tetragonal Ca2Pt5InAl2 in No. 127 by r²SCAN → ΔH_f -0.94 eV per atom
tetragonal Sc3Ni2Ag in No. 123 by r²SCAN → ΔH_f -0.40 eV per atom
trigonal Cs2TiNb6O18 in No. 164 by r²SCAN → ΔH_f -2.93 eV per atom
triclinic Mn7W(PO4)12 in No. 1 by r²SCAN+U → ΔH_f -2.15 eV per atom
monoclinic TlPdBr3 in No. 15 by r²SCAN+rVV10 → ΔH_f -0.60 eV per atom
Sr2ZnRuO6 in P21/c by r²SCAN → ΔH_f -2.07 eV per atom
tetragonal Y2WO6 in No. 136 by r²SCAN → ΔH_f -3.23 eV per atom [measured: Y2WO6 (P2/c): formation enthalpy = -2929 kJ/mol, or -3.373 eV/atom]
rhombohedral CuVS2 in No. 160 by r²SCAN → ΔH_f -0.82 eV per atom
orthorhombic CsNaNbOF5 in No. 60 by r²SCAN → ΔH_f -3.25 eV per atom
RbAmGeS4 in P21 by r²SCAN+rVV10 → ΔH_f -1.33 eV per atom
orthorhombic NiAl2Si2 in No. 71 by r²SCAN → ΔH_f -0.23 eV per atom
orthorhombic Mg5Ir6Si in No. 71 by r²SCAN → ΔH_f -0.47 eV per atom
orthorhombic BaCa4Mg2 in No. 65 by r²SCAN → ΔH_f 0.04 eV per atom
rhombohedral LaMn2Si in No. 160 by r²SCAN → ΔH_f -0.39 eV per atom
tetragonal Al2SiS in No. 122 by r²SCAN → ΔH_f -0.44 eV per atom
orthorhombic CaPdAl in No. 57 by r²SCAN → ΔH_f -0.76 eV per atom
tetragonal BaCu6As4 in No. 139 by r²SCAN → ΔH_f -0.27 eV per atom
orthorhombic Lu3Ru2Ge3 in No. 63 by r²SCAN → ΔH_f -0.82 eV per atom
monoclinic Y2Te in No. 12 by r²SCAN+rVV10 → ΔH_f -1.03 eV per atom
BaBe2Ge2O7 in Pmn21 by r²SCAN → ΔH_f -2.53 eV per atom
orthorhombic CaVSb2O8 in No. 65 by r²SCAN+U → ΔH_f -2.13 eV per atom
orthorhombic PuPd in No. 62 by r²SCAN → ΔH_f -0.61 eV per atom
triclinic Rb2B4O7 in No. 2 by r²SCAN → ΔH_f -2.56 eV per atom
tetragonal CaPdIn6 in No. 123 by r²SCAN → ΔH_f -0.37 eV per atom
trigonal SrTiTeO6 in No. 163 by r²SCAN → ΔH_f -2.46 eV per atom
C8H10CdK2N2 in C2/c by r²SCAN+rVV10 → ΔH_f 0.14 eV per atom
monoclinic BaLaBi2S6 in No. 14 by r²SCAN+rVV10 → ΔH_f -1.42 eV per atom
P-phase Cu2MoS4 by r²SCAN+rVV10 → ΔH_f -0.52 eV per atom
trigonal Al3H7S in No. 156 by r²SCAN+rVV10 → ΔH_f -0.18 eV per atom
orthorhombic Sr2MgTe3 in No. 62 by r²SCAN+rVV10 → ΔH_f -1.64 eV per atom
orthorhombic Ag3InSn2 in No. 63 by r²SCAN → ΔH_f 0.06 eV per atom
monoclinic MnVP2O7 in No. 5 by r²SCAN+U → ΔH_f -2.46 eV per atom